Calculated properties

1. O-vacancy–F complex near the interface of HfO2 on SiO2 on Si(001), 0.1 Å into the amorphous SiO2 from interface 1, the upper (001) face of Si against SiO2: HSE06 (remark: one site in one model; a metastable level; this method missed its lab check) +1/0 CTL with respect to the VBM of Si 0.95 eV, 0/-1 CTL with respect to the VBM of Si 0.85 eV
2. ZnS(110) (B3 structure) with a partially dissociated H2S layer (1:1 with surface Zn, one-third present as SH + H), band of the bend of SH bonded to Hf and Zn (the highest in wavenumber of 4 such; one mode per cell) at the reacting site after the step S-H* + HfCl4 → S-HfCl3* + HCl, 1.2 nm² cell: r2SCAN+rVV10 (remark: the product may have lower forms) harmonic frequency ω 654 cm-1, harmonic wavenumber after deuteration (H → D) 475 cm-1
3. LiNbO3-type lithium tantalate, niobium-on-lithium substitution: DD-RSH-CAM emission FWHM at 300 K for hole capture in charge state +3 0.78 eV
4. wurtzite Al0.67Sc0.33N(0001) thin-film capacitor with its top and bottom Pt(111) electrodes shorted together, 8 cation planes thick, ordered alloy with zigzag chains of the rarer cation, fcc Pt strained to fit the film, abrupt single-domain model, polarized from bottom to top, with one N vacancy in the layer of cation plane 2 from the bottom, one per 55 Å², neutral cell: LDA on r2SCAN+rVV10 geometries (remark: not checked against measurements) ΔE_vac (ref. N2, 0 K, uncorrected) 3.71 eV
5. gas-phase silyl-transfer TS leading from the reactants Co(CH2CHCH2)(CO)3 and Si2Cl6 to the products Co(SiCl3)(CO)3 and SiCl3CH2CHCH2, singlet path: ωB97X-D3(BJ) length of the Co-C bond being cleaved 2.20 Å, Mayer bond order for the Co-C bond being cleaved 1.09, breaking Si-Si bond distance 2.47 Å, Mayer bond order (MBO) of the Si–Si bond being broken 0.70, interatomic distance R(Co-Si) of the incipient bond 2.76 Å, Mayer bond order (MBO) of the Co–Si bond being formed 0.22
6. reaction Ni(CH3N(CH3)CH2C(CH3)O)* → Ni* + CH3N(CH3)CH2C(CH3)O* on Ni/Si-terminated NiSi(010) (axes b < a < c): optB88-vdW//rev-vdW-DF2 (remark: the same calculation in rev-vdW-DF2 missed its lab check; the barrier may be too low, as DFT didn't follow the whole path) forward activation barrier from the adsorbed reactant 0.62 eV
7. monoclinic P21/c Hf0.5Zr0.5O2 co-doped with Sc (9.38%) and P (9.38%) on the cation sublattice, stress-free, one quasi-random Hf13Zr13Sc3P3O64 cell: HSE06 direction-averaged clamped-strain static permittivity 18.2, minimum principal static dielectric constant (clamped, constant strain) 14.8, intermediate principal clamped static permittivity ε^S 16.5, largest eigenvalue of the static dielectric tensor at fixed strain 23.3
8. single interstitial Ir atom in a-TiO2, charge +3, Fermi level at mid-gap, mean over cells' lowest sites: HSE06 on r2SCAN geometries (remark: not checked against measurements; a learned potential made the glass) incorporation energy relative to an isolated Ir atom -6.84 eV
9. cubic Y2O3 in Ia-3, N on O's site, net spin 2 μB at charge +3 and 1 μB at charge +2: HSE06 (remark: it has rearranged away from the named sites; one charge is never the lowest (negative U); such barriers missed their lab check, and real ones can be far lower) electron capture barrier E_b (classical, CCD, initial charge state q = +3) 2.34 eV, activation barrier for capture of an electron at charge +3, Marcus model 1.90 eV
10. the aqueous cleavage of the Si-Si bond of Si(SiH3)(OH)2-SiH3 (a cluster model of silicon) by HF, 1 further explicit water, etchant at 1 mol/L, associative path: PBE0-D3(BJ)/SMD//B3LYP-D4 (remark: this method missed its lab check) ΔG‡ at 25 °C (maximum rise in G from the reactants or any prior minimum) 93.6 kJ mol⁻¹, log10 of the per-bond transition state theory rate in s⁻¹ at 25 °C in 1 M etchant -3.6
11. gaseous SnMe(vinyl), name: methyl(vinyl)tin: binary-encounter-Bethe (BEB) theory on G0W0 levels//ωB97X-D3(BJ) (remark: this method missed its lab check) maximum total electron-impact ionization cross section 13.5 Å²
12. GaP (F-43m) at a substitutional Mg doping level of 7.7×10²⁰ cm⁻³ (Ga-site dopant fraction x = 3.12%), periodic array of neutral dopants, at the undoped r2SCAN lattice, no spin-orbit coupling: HSE06 on r2SCAN geometries (remark: this method missed its lab check) m*_opt (holes) 0.470 mₑ, Drude plasma frequency 1.50 eV